antiferrodistortive SrTiO3, Cr substituting for Ti, charge +1, spin 1/2, about C1 symmetry, nucleus: O with 1 Cr at 1.75 Å, 1 Ti at 2.28 Å and 3 Sr at 2.63 to 2.82 Å, 1.75 Å from the atom with the most spin; HSE06 (remark: some of the distortion may be the host's own); ¹⁷O isotropic hyperfine coupling constant: 6.75 MHz; anisotropic ¹⁷O hyperfine coupling constant b (A∥ = a + 2b): -4.66 MHz; oxygen-17 quadrupole coupling constant (QCC): -2.72 MHz; quadrupole asymmetry parameter: 0.61; site spin magnetisation (Voronoi-cell integration): -0.083 electrons; spin-up minus spin-down s occupation in the atom's PAW sphere: -0.002 electrons
ZrC (space group Fm-3m), Y on Zr's site, rich limits set by the pure elements or spontaneous vacancies, ignoring other compounds; optB86b-vdW on r2SCAN geometries (remark: not checked against measurements); solution energy of Y under Zr-rich conditions, relative to bulk Y: 0.93 eV; solution energy of Y under C-rich conditions, relative to bulk Y: -0.26 eV
amorphous Ga-Zn oxide (Ga:Zn = 5:1), O atom (bonded to 2 Ga and 2 Zn; to 2 Ga and 1 Zn without the defect; 2.45 Å from the defect) at interstitial H (charge -1; as a hydroxyl; nearest metals Zn at 2.5 Å, Ga at 2.5 Å, Ga at 2.5 Å, Ga at 2.6 Å and Ga at 2.8 Å); r2SCAN (remark: not checked against measurements; a learned potential made the glass; metals trap two of the electrons; includes a lasting rearrangement of the glass; without the cell's charged background, about 0.2 eV higher per unit of positive charge; with the core hole its sign may differ); O 1s XPS binding energy shift (initial-state approximation) referenced to the mean of all O sites in the defect-free film: -0.41 eV; O 1s binding energy shift without final-state effects, relative to the same atom in the absence of the defect: -0.17 eV
GaN, Au substituting for Ga, charge -1, spin 1/2, about C3v symmetry, nucleus: Ga with 4 N at 1.88 to 1.96 Å, 3.21 Å from the atom with the most spin, mean of 6 alike; PBEsol on HSE06 geometries; ⁶⁹Ga quadrupole coupling constant: -16.6 MHz; site spin magnetisation (Voronoi-cell integration): 0.000 electrons
an N vacancy near the interface of Al2O3 on Al0.25Ga0.75N(0001), 0.9 Å into the Al0.25Ga0.75N from interface 2, the N face, (000-1), of Al0.25Ga0.75N against Al2O3, at a site bonded to 1 Al + 3 Ga; HSE06 (remark: one site in one model; one charge is only metastable; this method missed its lab check); trap energy E_T − E_V for the 0/-1 transition, with respect to the Al0.25Ga0.75N valence band: 4.05 eV; E_C − E_t (0/-1, Al0.25Ga0.75N): -0.34 eV; 0/-1 CTL referenced to the VBM of amorphous Al2O3: 5.08 eV; E_C − E_t (0/-1, a-Al2O3): 0.36 eV
C (space group Fd-3m), Hf on a lattice site, charge +1, spin 1/2, about Cs symmetry, nucleus: C with 4 C at 1.51 to 1.55 Å, 2.22 Å from the atom with the most spin, mean of 2 alike; r2SCAN on HSE06 geometries; site spin magnetisation (Voronoi-cell integration): 0.034 electrons
ZnO, Cu substituting for Zn, orientation-averaged, defect charge +1, spin moment 2 μ_B, concentration 1·10²⁰ cm⁻³, neglecting scattering by free electrons and holes; r2SCAN + T-matrix and Boltzmann transport (remark: this method missed its lab check on dopants that give free carriers; the defect's scattering is probably a little low; leaves out scattering by the defect's spin or reorientation; the change in the bonds probably reaches beyond the atoms calculated; sensitive to a small gap between the defect's levels); lattice contribution to the thermal conductivity at 200 K: 61.0 W/(m K); lattice contribution to the thermal conductivity at 400 K: 28.6 W/(m K); lattice contribution to the thermal conductivity at 600 K: 18.0 W/(m K)
indium gallium oxide (amorphous, 1 In per 5 Ga), Ga atom (bonded to 4 O; 3.55 Å from the defect) at an O vacancy holding one H (charge -1; as H on metal; the missing O was bonded to 3 Ga; nearest metals Ga at 1.8 Å, Ga at 1.8 Å, Ga at 2.6 Å, Ga at 3.4 Å and Ga at 3.5 Å); LAK on r2SCAN geometries (remark: such values missed their lab check; a learned potential made the glass; metals trap two of the electrons, and in HSE06 such forms are almost never as stable as charge +1; includes a lasting rearrangement of the glass); ⁷¹Ga C_Q: 17.6 MHz
β-Ga2O3 (C2/m) with Ta on 8.33% of the Ga sites (3.2×10²¹ cm⁻³), periodic array of neutral dopants, site beside 6 O, at the undoped r2SCAN lattice, site symmetry m, no spin-orbit coupling; TASK on r2SCAN geometries (remark: not checked against measurements; dopant states pin the Fermi level, so the carrier count is an estimate); Ta contribution to the conduction band minimum: 19 %; E_c(minority spin) − E_c(majority spin): 0.274 eV
amorphous In-Ga-Zn oxide (In:Ga:Zn = 1:2:1), 18 Zn atoms, defect-free, quenched sample 6; r2SCAN with semicore states (remark: such values missed their lab check; a learned potential made the glass); ⁶⁷Zn C_Q magnitude averaged over all sites: 22.5 MHz; magnitude of the ⁶⁷Zn quadrupole coupling constant C_Q averaged over the 13 atoms with 4 O nearest neighbors: 24.9 MHz; magnitude of the ⁶⁷Zn quadrupole coupling constant C_Q averaged over the 5 atoms with 5 O nearest neighbors: 16.2 MHz
interstitial H in amorphous Ga-Sn-Zn oxide (Ga:Sn:Zn = 1:2:4), 11 sampled sites that can trap electrons, Fermi level at the conduction band minimum; HSE06 (relaxed in HSE06) (remark: a learned potential made the glass; not checked against measurements); site fraction with stable q = +1: 91 %; site fraction with stable q = -1: 9 %
clean (100) surface of TiN, surface Ti atom (bonded to 5 N, and to O of the adsorbate; 0.3 Å above the adsorbate-free surface's top heavy atom) beside intact adsorbed MoOCl4, adsorbed at an areal density of 0.86/nm²; PBEsol ΔSCF on r2SCAN+rVV10 geometries (remark: its lab check passed, but had no case like this; partly dissociated, with a bond stretched by over 18%; may be in another magnetic state; its calibration, in a metal, may not carry over); Ti 2p3/2 core-level binding energy (CLBE, Fermi-level reference, aligned to one measured peak): 455.10 eV
AlN, S substituting for N next to Ti substituting for Al, charge 0, spin 1, about C3v symmetry, nucleus: Al with 4 N at 1.84 to 1.91 Å, 3.19 Å from the atom with the most spin, mean of 6 alike; DD-PBE0 on HSE06 geometries (remark: the isotropic part lacks core polarization); a_iso(²⁷Al): 2.50 MHz; b(²⁷Al) = (A_∥ − A_iso)/2: 0.49 MHz
Ta(110) whose terrace holds 7.3 F atoms per nm², etch step *TaF2 + *F → TaF3(g) (the Ta is an adatom, and takes F from the terrace), simulation cell with a 1.23 nm² cross-section parallel to the surface; RPBE//r2SCAN+rVV10 (remark: not checked against measurements; a structure isn't fully relaxed); energy of reaction with the products at infinite separation: 2.39 eV; reaction energy of the product desorption step: 1.80 eV; product desorption energy, starting from its lowest-energy adsorption mode found: 2.28 eV
shorted metal-ferroelectric-metal structure of Pca2_1 Hf0.5Zr0.5O2(001) with W(110) as top and bottom electrodes, 8 cation planes thick, ordered alloy, bcc W strained to fit the film, abrupt single-domain model, polarization counted from cubic fluorite, with Mo in place of all the outermost cations and 1 O added for each outermost cation at its top interface, polarized toward the top interface; RPBE on r2SCAN+rVV10 geometries (remark: not checked against measurements); change in the top electron barrier on going from the stoichiometric to the off-stoichiometric interface: 0.17 eV
a Ge dangling bond (backed by two Ge and one O) with added SH near the interface of HfO2 on Ge(001), 0.3 Å into the Ge from interface 2, the lower (001) face of Ge against HfO2; HSE06 (remark: one site in one model); net magnetic moment (spin only) in charge state +1: 1 Bohr magnetons; largest Hirshfeld atomic magnetic moment, on O, in charge state +1: 0.47 Bohr magnetons
an extra Rh atom in amorphous ZrO2, charge +1, mean over cells; r2SCAN (remark: a learned potential made the glass); Bader charge of rhodium (Rh) at the beginning of the diffusion hop: 0.57 e; M_tot at the migration IS: 0.0 Bohr magnetons; distance between Rh and the closest neighboring atom in the initial configuration for migration: 2.03 Å; strain energy of the amorphous host at the initial state of the hop: 1.15 eV
As2Se3 (space group C2/m), Ag in an interstitial position, Δμ_i = 0 for all elements, relative to the elemental phases; rev-vdW-DF2 with HSE06 band edges (remark: a lower state may be missing; not checked against measurements); defect formation energy with E_F halfway between the VBM and CBM: 0.45 eV; equilibrium charge state for a mid-gap Fermi level: 1 e
heavily silicon-doped BAs (F-43m, 2.3×10²¹ dopant atoms/cm³ on 6.25% of the arsenic sites), host at its undoped r2SCAN lattice constants, with an ordered array of neutral impurities; r2SCAN (remark: not checked against measurements); mean linear eigenstrain of the cell: -0.160 %; solute lattice expansion coefficient (linear strain per solute number density): -0.70 Å^3; theoretical shift in band-gap energy when only the dopants' lattice strain is included: -0.005 eV
reaction Al(CH3CH(CH2)CH3)(acac)* → Al(acac)* + CH3CH(CH2)CH3* on Al-terminated Ni2Al3(10-11), acac: acetylacetonate; RPBE//rev-vdW-DF2 (remark: this method puts whole depositions too far uphill); reaction energy E_rxn, non-interacting separate adsorbates: 0.22 eV
amorphous In-Zn oxide (In:Zn = 2:1), In atom (bonded to 5 O; 2.00 Å from the defect) at an O vacancy (charge +2; the missing O was bonded to 3 In; nearest metals In at 2.0 Å, In at 2.0 Å, In at 2.2 Å, In at 3.4 Å and In at 3.4 Å); LAK on r2SCAN geometries (remark: such values missed their lab check, which had only other elements; a learned potential made the glass); C_Q (e²qQ/h) of ¹¹⁵In: -184 MHz
a-Mo48Si12N40, quenched from the melt, no thermal motion; r2SCAN + Kubo-Greenwood on PBEsol geometries (remark: this method missed its lab check on glasses; quenched so fast that a real film may be bonded otherwise; a learned potential made the glass); residual electrical resistivity: 245 uOhm cm
Sc in place of one Ni atom 0.7 Å below the Ni-terminated δ-Ni2Si(100) surface, axes b < a < c, Sc relaxes off the site; RPBE on rescaled rev-vdW-DF2 geometries (remark: the same calculation in rev-vdW-DF2 missed its lab check on pure metals; run without spin, though it may be magnetic; reference state: a whole plane shifted sideways, so it may depend on the slab's size); segregation energy relative to the equivalent site 3.8 Å below the surface (negative if this site is favored): -0.90 eV
the aqueous conversion of [La(H3SiO4)2(H2O)6]⁺ (square antiprismatic, singlet, ligand bound by 2 O, protonated at O ×6) to [La(H3SiO4)2(H2O)5]⁺ (capped octahedral, singlet, ligand bound by 2 O, protonated at O ×6), balanced by liquid water; ligand, in any protonation state: silicate; PBE0-D3(BJ)/SMD//B3LYP-D4 with no outer waters (remark: not checked against measurements); Gibbs energy change under standard-state conditions at 25 °C: 3.3 kJ mol⁻¹